Relaxed structures from a DFT study of CO2 adsorbed on Ge(100)-(2×1), with one H on each dimer atom

They can include metastable forms and reference structures, such as a clean host or a free molecule. Learned potentials proposed many of the starting structures, and made any amorphous part.

A slab (CGe56H24O2), relaxed in r2SCAN+rVV10 with the first 32 atoms held:
83
Lattice="11.3135 0 0 0 11.3135 0 0 0 28" pbc="T T F"
H 3.677 0.849 5.007
H 9.331 0.846 5
H 4.808 1.98 5.007
H 10.467 1.982 5
H 0.846 3.674 5
H 6.505 3.677 5.007
H 1.982 4.811 5
H 7.637 4.808 5.007
H 3.674 6.503 5
H 9.334 6.505 5.007
H 4.811 7.639 5
H 10.465 7.637 5.007
H 0.849 9.334 5.007
H 6.503 9.331 5
H 1.98 10.465 5.007
H 7.639 10.467 5
Ge 2.828 0 5.937
Ge 8.485 0 5.937
Ge 0 2.828 5.937
Ge 5.657 2.828 5.937
Ge 2.828 5.657 5.937
Ge 8.485 5.657 5.937
Ge 0 8.485 5.937
Ge 5.657 8.485 5.937
Ge 1.414 1.414 7.352
Ge 7.071 1.414 7.352
Ge 4.243 4.243 7.352
Ge 9.899 4.243 7.352
Ge 1.414 7.071 7.352
Ge 7.071 7.071 7.352
Ge 4.243 9.899 7.352
Ge 9.899 9.899 7.352
Ge 11.291 0.022 8.757
Ge 8.508 2.806 8.757
Ge 2.807 2.851 8.758
Ge 0.023 5.635 8.758
Ge 5.634 5.679 8.758
Ge 2.851 8.462 8.758
Ge 8.463 8.507 8.758
Ge 5.679 11.291 8.758
Ge 4.244 1.415 10.083
Ge 7.071 4.242 10.082
Ge 9.9 7.072 10.083
Ge 1.414 9.899 10.082
Ge 9.9 1.415 10.252
Ge 1.418 4.246 10.255
Ge 4.241 7.069 10.256
Ge 7.07 9.899 10.254
Ge 2.829 0 11.442
Ge 5.657 2.83 11.445
Ge 8.485 5.657 11.442
Ge 0.002 8.485 11.445
Ge 8.485 0 11.71
Ge 0.002 2.831 11.71
Ge 2.829 5.658 11.723
Ge 5.655 8.484 11.713
Ge 1.496 1.333 12.998
Ge 6.991 1.497 12.998
Ge 4.331 4.162 13.008
Ge 9.818 4.325 12.998
Ge 7.152 6.986 13.001
Ge 1.333 7.159 13.008
Ge 9.982 9.82 12.998
Ge 4.158 9.981 13.001
Ge 5.131 0.527 14.257
Ge 3.366 2.29 14.253
Ge 7.959 3.357 14.259
Ge 6.197 5.122 14.265
Ge 10.775 6.195 14.253
Ge 9.011 7.96 14.257
Ge 2.294 9.025 14.265
Ge 0.529 10.788 14.259
H 5.505 0.153 15.701
H 2.99 2.647 15.704
H 8.341 2.978 15.7
H 5.838 5.497 15.712
O 2.875 5.704 15.742
H 11.132 5.818 15.704
H 8.638 8.333 15.701
H 2.668 8.667 15.712
H 0.149 11.169 15.7
C 2.386 5.214 16.675
O 1.902 4.729 17.61

A slab (CGe56H24O2), relaxed in r2SCAN+rVV10 with the first 32 atoms held:
83
Lattice="11.3135 0 0 0 11.3135 0 0 0 28" pbc="T T F"
H 3.677 0.849 5.007
H 9.331 0.846 5
H 4.808 1.98 5.007
H 10.467 1.982 5
H 0.846 3.674 5
H 6.505 3.677 5.007
H 1.982 4.811 5
H 7.637 4.808 5.007
H 3.674 6.503 5
H 9.334 6.505 5.007
H 4.811 7.639 5
H 10.465 7.637 5.007
H 0.849 9.334 5.007
H 6.503 9.331 5
H 1.98 10.465 5.007
H 7.639 10.467 5
Ge 2.828 0 5.937
Ge 8.485 0 5.937
Ge 0 2.828 5.937
Ge 5.657 2.828 5.937
Ge 2.828 5.657 5.937
Ge 8.485 5.657 5.937
Ge 0 8.485 5.937
Ge 5.657 8.485 5.937
Ge 1.414 1.414 7.352
Ge 7.071 1.414 7.352
Ge 4.243 4.243 7.352
Ge 9.899 4.243 7.352
Ge 1.414 7.071 7.352
Ge 7.071 7.071 7.352
Ge 4.243 9.899 7.352
Ge 9.899 9.899 7.352
Ge 11.291 0.022 8.758
Ge 8.507 2.806 8.758
Ge 2.807 2.851 8.758
Ge 0.023 5.634 8.758
Ge 5.634 5.679 8.758
Ge 2.851 8.462 8.758
Ge 8.463 8.507 8.758
Ge 5.679 11.291 8.758
Ge 4.243 1.415 10.083
Ge 7.07 4.241 10.083
Ge 9.899 7.071 10.082
Ge 1.414 9.899 10.082
Ge 9.9 1.414 10.253
Ge 1.417 4.245 10.255
Ge 4.24 7.068 10.256
Ge 7.07 9.898 10.253
Ge 2.828 0 11.443
Ge 5.654 2.83 11.447
Ge 8.484 5.656 11.442
Ge 0 8.485 11.444
Ge 8.484 0 11.711
Ge 0.003 2.829 11.711
Ge 2.83 5.654 11.723
Ge 5.656 8.482 11.712
Ge 1.499 1.333 13.001
Ge 6.989 1.496 12.999
Ge 4.327 4.157 13.012
Ge 9.816 4.323 12.997
Ge 7.152 6.985 13.001
Ge 1.33 7.155 13.006
Ge 9.98 9.818 12.999
Ge 4.161 9.982 12.999
Ge 5.128 0.527 14.259
Ge 3.363 2.291 14.265
Ge 7.957 3.356 14.258
Ge 6.194 5.121 14.265
Ge 10.772 6.192 14.254
Ge 9.01 7.958 14.257
Ge 2.292 9.025 14.256
Ge 0.527 10.788 14.258
H 5.507 0.145 15.7
H 2.985 2.648 15.712
H 8.34 2.977 15.7
H 5.836 5.499 15.712
H 11.13 5.814 15.704
H 8.636 8.332 15.701
H 2.668 8.667 15.706
H 0.151 11.163 15.701
O 2.851 5.631 15.782
C 2.401 6.042 16.772
O 1.957 6.448 17.763

A slab (CGe56H24O2), relaxed in r2SCAN+rVV10 with the first 32 atoms held:
83
Lattice="11.3135 0 0 0 11.3135 0 0 0 28" pbc="T T F"
H 3.677 0.849 5.007
H 9.331 0.846 5
H 4.808 1.98 5.007
H 10.467 1.982 5
H 0.846 3.674 5
H 6.505 3.677 5.007
H 1.982 4.811 5
H 7.637 4.808 5.007
H 3.674 6.503 5
H 9.334 6.505 5.007
H 4.811 7.639 5
H 10.465 7.637 5.007
H 0.849 9.334 5.007
H 6.503 9.331 5
H 1.98 10.465 5.007
H 7.639 10.467 5
Ge 2.828 0 5.937
Ge 8.485 0 5.937
Ge 0 2.828 5.937
Ge 5.657 2.828 5.937
Ge 2.828 5.657 5.937
Ge 8.485 5.657 5.937
Ge 0 8.485 5.937
Ge 5.657 8.485 5.937
Ge 1.414 1.414 7.352
Ge 7.071 1.414 7.352
Ge 4.243 4.243 7.352
Ge 9.899 4.243 7.352
Ge 1.414 7.071 7.352
Ge 7.071 7.071 7.352
Ge 4.243 9.899 7.352
Ge 9.899 9.899 7.352
Ge 11.291 0.023 8.758
Ge 8.508 2.806 8.758
Ge 2.806 2.85 8.758
Ge 0.022 5.634 8.758
Ge 5.635 5.679 8.757
Ge 2.85 8.463 8.757
Ge 8.463 8.507 8.758
Ge 5.679 11.291 8.758
Ge 4.241 1.413 10.083
Ge 7.072 4.243 10.082
Ge 9.898 7.069 10.084
Ge 1.415 9.9 10.082
Ge 9.901 1.417 10.255
Ge 1.412 4.24 10.255
Ge 4.242 7.07 10.252
Ge 7.071 9.9 10.253
Ge 2.826 0.001 11.446
Ge 5.657 2.828 11.441
Ge 8.486 5.654 11.447
Ge -0.001 8.487 11.441
Ge 8.487 0.002 11.711
Ge 0 2.828 11.721
Ge 2.827 5.655 11.711
Ge 5.656 8.484 11.71
Ge 1.496 1.328 13.011
Ge 6.992 1.499 12.998
Ge 4.327 4.161 12.998
Ge 9.814 4.324 13.011
Ge 7.15 6.988 12.998
Ge 1.333 7.156 12.998
Ge 9.985 9.821 12.999
Ge 4.16 9.978 12.998
Ge 5.135 0.524 14.253
Ge 3.373 2.289 14.251
Ge 7.949 3.36 14.267
Ge 6.186 5.126 14.26
Ge 10.774 6.202 14.251
Ge 9.009 7.963 14.254
Ge 2.298 9.015 14.26
Ge 0.532 10.777 14.267
H 5.506 0.152 15.699
H 3.029 2.664 15.705
H 8.309 2.978 15.711
H 5.805 5.505 15.701
H 11.15 5.859 15.705
H 8.637 8.335 15.699
H 2.676 8.632 15.701
H 0.15 11.137 15.711
O 0.002 2.831 15.938
C 0.617 3.446 16.709
O 1.228 4.056 17.483
